First-principles data

With G0W0@ωB97X-D3(BJ)//ωB97X-D3(BJ), we obtain for gaseous InMe3(NHMe2) (name: (dimethylamine)trimethylindium) (remark: not checked against measurements) an E_B of occupied level 8 (numbered from the HOMO, degenerate levels grouped) of 16.6 eV, an E_B of occupied level 9 (numbered from the HOMO, degenerate levels grouped) of 17.7 eV, an E_B of occupied level 10 (numbered from the HOMO, degenerate levels grouped) of 20.8 eV, an E_B of occupied level 11 (numbered from the HOMO, degenerate levels grouped) of 21.8 eV, an E_B of occupied level 12 (numbered from the HOMO, degenerate levels grouped) of 22.6 eV and an E_B of occupied level 13 (numbered from the HOMO, degenerate levels grouped) of 22.8 eV.
With rev-vdW-DF2 with spin-orbit coupling, we obtain for a bilayer of GaSe-type Ga2SeTe (Se-Ga-Ga-Te from the bottom) in AbbA CaaC stacking (stacking written from the bottom layer up, anion sites capitalized) (remark: not checked against measurements) a Γ-point valence band edge referenced to the upper vacuum level of -4.664 eV, a layer 1 contribution to the VBM (layers counted from the bottom) of 100 %, a layer 2 contribution to the VBM (layers counted from the bottom) of 0.00 %, a Γ-point CB edge position vs. top vacuum level of -4.139 eV, a layer 1 contribution to the CBM (layers counted from the bottom) of 25 % and a layer 2 contribution to the CBM (layers counted from the bottom) of 75 %.
Calculations on the elementary step Ni(CO)* → Ni* + CO* on the Al-terminated NiAl(100) slab with r2SCAN+rVV10//rev-vdW-DF2 (remark: the same calculation in rev-vdW-DF2 missed its lab check; the barrier may be too low, as DFT didn't follow the whole path) yield an E_a from the adsorbed reactant of 1.28 eV.
With r2SCAN+rVV10//rev-vdW-DF2, we obtain for the reaction H2* + Br* → HBr* + H* on Mo(321) precovered with 7.2 Br per nm² (cell cross-section 1.11 nm^2) (remark: not checked against measurements) an energy of reaction with all species adsorbed separately of 0.86 eV.
Calculations on the reaction Si-H* + Pt(acac)2 → Si-Pt(acac)* + Hacac (ligand exchange on a hydrogen-ended surface) on hydrogen-passivated Si(100)-2×1 surface with one H bonded to each dimer Si atom (slab area 1.18 nm² per cell) with r2SCAN+rVV10 yield a final length of the Pt-Si bond formed in the reaction of 2.39 angstrom.
With r2SCAN molecular dynamics, we obtain for the recoil ejection of F from the surface of initially bare diamond(100), with symmetric dimers (2×1), then modified (added F: 7.9 per nm²) (outermost F atom with 1 F-C bond to the surface, 5.645 eV recoil along the outward surface normal, 1.01 nm² cell, 0 K, single trajectory) a height of the F atom above its initial position at 7.58 fs of 0.53 angstrom, a height of the F atom above its initial position at 17.68 fs of 1.05 angstrom, a height of the F atom above its initial position at 32.22 fs of 1.55 angstrom and a height of the F atom above its initial position at 50.41 fs of 2.02 angstrom.
Calculations on In_i point defect near the interface of a-Al2O3 on a-InGa3Zn2O8 (5.7 Å into the amorphous InGa3Zn2O8 from interface 2, bonded to 6 O at charge +3, bonded to 1 In + 3 O at charge +1, Fermi level at the VBM of amorphous InGa3Zn2O8, against tetragonal In) with HISS (remark: one site in one model; a hybrid's energy for a metal is a doubtful reference; not checked against measurements) yield a formation energy (q = +2) of -5.33 eV and a formation energy (q = +1) of -2.43 eV.
Calculations on an O atom (of a hydroxyl; neighbours Ga at 1.87 Å (which has 5 O), In at 2.19 Å (6 O); H at 1.040 Å; 1.04 Å from the defect) at interstitial H (charge +1; as a hydroxyl; nearest metals Ga at 2.3 Å, Ga at 2.5 Å, In at 2.5 Å, Ga at 2.6 Å and Ga at 3.0 Å) in amorphous In-Ga oxide (In:Ga = 1:5) with LAK ΔSCF on r2SCAN geometries (remark: a learned potential made the glass; without the cell's charged background, about 0.2 eV higher per unit of positive charge) yield a XPS chemical shift ΔE_b of the O 1s level relative to its mean in the defect-free film of 0.27 eV.
Calculations on the recoil ejection of Hf from the surface of hydroxylated monoclinic HfO2(-111), with 2.3 terminal OH, 2.3 bridging OH and 2.3 H2O per nm² (1.31 nm² slab at 0 K, Hf launched along the outward normal from 2.31 Å below the top atom, 6 bonds to substrate O) with r2SCAN yield a pre-kick mean Hf-O bond length to the surface of 2.10 angstrom, a pre-kick Bader charge of the kicked Hf of 2.63 e and an average Bader charge on the bonded O neighbours prior to recoil of -1.31 e.
Calculations on orthorhombic GaPtSc [Pnma] with RPBE + Boltzmann transport (remark: the same calculation in r2SCAN missed its lab check) yield an electrical resistivity due to phonon scattering at 673 K, current along a of 53.9 uOhm cm, an electron-phonon resistivity at 673 K along [010] of 68.8 uOhm cm, an electrical resistivity due to phonon scattering at 673 K, current along c of 108 uOhm cm and a ρ_ph,avg at 673 K (average over directions) of 70.9 uOhm cm.
Calculations on cleavage through a sheet of S on Rh sites in the (111) plane of Rh [Fm-3m] (4.0 S per nm² or 1 per 4 primitive cells of the plane, neutral cell, cut between atomic planes 2.19 Å apart, with S on the relaxed surface after cleaving) with r2SCAN (remark: r2SCAN probably overstates the clean faces' magnetism) yield a Bader charge on S of -0.33 e, a shortest S-Rh interatomic distance of 2.26 angstrom and a S height above the topmost host atom of 0.10 angstrom.
With LC-ωPBE-D3(BJ)/SMD//B3LYP-D4, we obtain for acidic Sc–O hydrolysis (cluster: ScF2(H2O)-OSc(OH)2(H2O), model for: Sc2O3, etchant: aq. H3O⁺) (hydrolysis reaction, 3 additional explicit waters, etchant concentration 1 mol/L) (remark: this method missed its lab check; the metal has fewer neighbors than in many solids, so may react far more easily than its film; the metal may hold too few waters; ωB97M-V's barriers on metals are below measured ones; forms with a further bridge, which can be much lower, were left out) a Gibbs free energy barrier at 25 °C (largest rise from the reactants or any preceding minimum) of 47.6 kJ/mol and a log10(k_Eyring/s⁻¹) per bond at 25 °C with 1 mol/L etchant of 4.5.
Calculations on Be on Si's site in HfSiO4 [I41/amd] with r2SCAN with HSE06 band edges + a polaron self-interaction correction (remark: such peaks were too low in GaN) yield a peak photon energy emitted if electron capture by the -1 charge state is radiative of 3.87 eV.
Calculations on solid Ti(C15H39N4Si3)(NHtBu) (C15H39N4Si3 has SMILES C[Si](C)(C)[N-]CCN(CC[N-][Si](C)(C)C)CC[N-][Si](C)(C)C) (molecular crystal, space group Cc, 2 formula units per primitive cell, hypothetical packing copied from the Zr analogue, an ordered model of a disordered crystal) with rev-vdW-DF2 (remark: this method missed its lab check on differences between like compounds; melting and decomposition are ignored; this method overstates metal-organics' vapor pressures, on average over tenfold; this functional's sublimation energies depend on the pseudopotentials) yield a common logarithm of the equilibrium vapor pressure in Pa at 25 °C of -6.5, a common logarithm of the equilibrium vapor pressure in Pa at 150 °C of 0.5, a common logarithm of the equilibrium vapor pressure in Pa at 200 °C of 2.2, a common logarithm of the equilibrium vapor pressure in Pa at 250 °C of 3.7 and a sublimation temperature at 1 Torr vapor pressure of 469 K.
With PBEsol, we obtain for S substituting for Si at the coincidence interface of Si-terminated NiSi2(111) with N-terminated TiN(111) (one solute atom per 0.88 nm², matched at 7:12 surface cells, rotated by 10.9°, TiN strained by -2.8% and -2.8%) (remark: the same calculation in r2SCAN missed its lab check; an idealized interface, with no sites tried inside the TiN; the fracture surfaces are metastable; the conductor would break within itself first) a Rice-Wang change in cleavage work per impurity atom (negative when embrittling), impurity left on the NiSi2 side of the cleaved interface of -1.66 eV.
With optB88-vdW//rev-vdW-DF2, we obtain for CH3CHNH adsorbed on Pt(111) (remark: the same calculation in rev-vdW-DF2 missed its lab check) an E_ad (negative = bound) of -1.41 eV and a ΔE_f (vs. CH4(g), NH3(g), H2(g)) of 1.26 eV.